DFT results

According to hybrid DFT (HSE06), Ba4BrGeITe in P2/m, No. 10 has a calculated E_gap of 0.65 eV.
At the DFT (r2SCAN) level, MoV10 (1 0 0) in C2/m, No. 12 (film thickness 15.9 Å) shows a calculated E_gap of 0.00 eV.
According to DFT (PBEsol), Br4K2Sn (1 0 0) in C2/m, No. 12 (film thickness 6.2 Å) has a calculated E_gap of 2.67 eV.
At the DFT (LDA) level, AlGa2Li3O6 in Cm, No. 8 shows a calculated E_gap of 1.11 eV.
According to HISS+SOC, GePtZr2 in P21/m, No. 11 has a calculated E_gap of 0.00 eV.
At the hybrid DFT (HSE06) level, AgMgP (1 1 0) in F-43m, No. 216 (film thickness 10.7 Å) shows a calculated E_gap of 0.68 eV.
At the hybrid DFT (HSE06) level, Au3In3PdSn3 (11-20) in P3m1, No. 156 (film thickness 8.9 Å) shows a calculated E_gap of 0.00 eV.
At the r²SCANh level, CdGa4SSb4 in Cm, No. 8 shows a calculated E_gap of 0.80 eV.
According to DFT (PBEsol), MoTa3 (1 0 0) in I4/mmm, No. 139 (film thickness 9.2 Å) has a calculated E_gap of 0.00 eV.
At the B3PW91 level, BeS in P42/mnm, No. 136 shows a calculated E_gap of 4.69 eV. When BeS (F-43m) is measured, the band gap is 5.5 eV.
According to r²SCAN+D3(BJ)-ATM, Be3O4Zn in I-42m, No. 121 has a calculated E_gap of 5.20 eV.
At the HSE06+D3(BJ) level, a nanosheet of S3Se3TaW2 in Cm, No. 8 (3-layer slab) shows a calculated E_gap of 0.00 eV.
At the hybrid DFT (HSE06) level, Ru4TaTi3 (1 1 0) in P4/mmm, No. 123 (film thickness 10.9 Å) shows a calculated E_gap of 0.00 eV.
At the hybrid DFT (HSE06) level, the (100) surface of Ti4Al in Imma (6.6 Å film) shows a calculated E_gap of 0.00 eV.
According to DFT (PBEsol), the (110) surface of IrSnSe in P21/c (8.6 Å film) has a calculated E_gap of 0.00 eV.
According to HSE06+D3(BJ), Br6MgSc2 in C2/m, No. 12 has a calculated E_gap of 0.00 eV.
According to B1WC, Hg2S6SeTeZn6 in Imm2, No. 44 has a calculated E_gap of 1.56 eV.
According to DFT (PBEsol), CV2 in P-3m1, No. 164 has a calculated E_gap of 0.00 eV. Experiment gives VC0.5 (alloy, orthorhombic, Pbcn) a band gap of 0 eV (a metal, no gap).
According to hybrid DFT (HSE06), Ba3Ge4In2 (1 1 0) in C2/m, No. 12 (film thickness 8.4 Å) has a calculated E_gap of 0.21 eV.
At the hybrid DFT (HSE06) level, TiW4 (1 1 0) in I4/m, No. 87 (film thickness 14.9 Å) shows a calculated E_gap of 0.00 eV.
According to vdW-DF-cx, Sr4Cd2Bi3Sb in Cm has a calculated E_gap of 0.15 eV.
At the hybrid DFT (HSE06) level, In3BiTe4 in I4/mmm shows a calculated E_gap of 0.00 eV.
According to MS1, a film, in (100) orientation, of AsNbNi (t ≈ 9 Å, outermost As atoms replaced with P) has a calculated E_gap of 0.00 eV.
According to hybrid DFT (HSE06), Pt2SnY2 (1 0 0) in P4/mbm, No. 127 (film thickness 7.6 Å) has a calculated E_gap of 0.00 eV.
At the HSEsol level, HfNb2Mo8 in C2/m shows a calculated E_gap of 0.00 eV.
At the DFT (r2SCAN) level, CaCu2SiSe3Te in Cm shows a calculated E_gap of 1.62 eV.
At the hybrid DFT (HSE06) level, Cd3Mg2SSe4 (11-20) in R3m, No. 160 (film thickness 6.3 Å) shows a calculated E_gap of 2.82 eV.
According to hybrid DFT (HSE06), Cd4PdPt6Y4Zn in Cm, No. 8 has a calculated E_gap of 0.00 eV.
According to hybrid DFT (HSE06), CdTe in Pnma, No. 62 has a calculated E_gap of 1.69 eV. Measurements on CdTe (F-43m) find a band gap of 1.44 eV (298 K).
According to hybrid DFT (HSE06), O2Zr (0 1 0) in C2/m, No. 12 (film thickness 11.8 Å) has a calculated E_gap of 5.42 eV. As measured, bulk O2Zr (phase not stated) has a band gap of 5.8 eV (indirect).
According to hybrid DFT (HSE06), HfNbC in Cm has a calculated E_gap of 0.00 eV.
At the hybrid DFT (HSE06) level, a film, in (0001) orientation, of Ca (roughly 13 angstroms thick) shows a calculated E_gap of 0.00 eV.